Computed values

Task: estimate the HISS result for a near-interface Sb_Si defect on a Si DB site (three N neighbors) in the SiO₂/Si₃N₄ stack (d_int = 6.8 Å (in a-Si₃N₄, from interface #1)) (remark: one site in one model; a metastable level in HSE06; the same calculation in HSE06 missed its lab check).
Answer: ε(0/-1) − E_VBM, a-Si₃N₄ 3.61 eV